Calculated properties

[HSE06 on r2SCAN+rVV10 geometries] Be-substituted wurtzite ZnO (8.33% cation-site substitution), (0001) film at -1% biaxial strain, one quasi-random Zn44Be4O48 cell, lowest unconstrained path found for polarization reversal in 48 formula units (remark: not checked against measurements): ferroelectric switching barrier = 55.2 meV per formula unit
[binary-encounter-Bethe (BEB) theory on G0W0 levels//ωB97X-D3(BJ)] gaseous AlMe2(CF3), name: dimethyl(trifluoromethyl)aluminium (remark: this method missed its lab check): peak total electron-impact ionisation cross-section = 14.0 Å²
[ωB97M-V/SMD//B3LYP-D4] neutral hydrolysis of the Si-O bond of Si(CH2NH2)(OH)2-OSiH3 in water (cluster model of a low-k film or silane monolayer), 3 further explicit waters, in pure water, associative path (remark: this method missed its lab check): reactant-complex free energy at 25 °C, referenced to the free reactants = -1.0 kJ mol⁻¹, ΔG at 25 °C from the separated reactants to the first transition state (Si–O bond formation with hydrogen transfer) = 50.2 kJ mol⁻¹, free energy ΔG of the reaction intermediate referenced to infinitely separated reactants (adduct, 25 °C) = 13.7 kJ mol⁻¹, ΔG_TS2 relative to the free reactants (Si-O breaking, T = 25 °C) = 39.8 kJ mol⁻¹, ΔG of the product complex vs. separated reactants (25 °C) = 5.1 kJ mol⁻¹
[PBEsol on rescaled r2SCAN geometries] an extra H atom in amorphous W2C, in one cell, at the most stable site, with nearby atoms W 1.88, W 1.93, W 2.00 Å away, without zero-point energy (remark: not checked against measurements; a learned potential made the glass): ΔE_sol per atom from H2(g) at the lowest-energy site = -0.18 eV